First-principles data

* Mo in Im-3m, no. 229, atomic S_ads on the (110) face, unreconstructed vicinal (5 4 -1) surface, steps along [1-11], terrace width 11.5 Å, one S per 8.1 Å of step length, S at a mid-terrace site coordinated to 3 terrace Mo: GGA-PBEsol vertical distance above the unrelaxed terrace plane 1.62 angstrom, shortest S-Mo interatomic distance 2.36 angstrom
* Rh in Fm-3m, no. 225, solute element Mn at the (111)-oriented free surface, unreconstructed stepped (332) slab, type-B close-packed step edge with a triangular microfacet, terraces 12.3 Å across, terrace-adsorbed Mn in the fcc hollow position, 8.0 Å of step per adatom: GGA-PBEsol vertical distance above the unrelaxed terrace plane 1.85 angstrom, shortest Mn-Rh interatomic distance 2.46 angstrom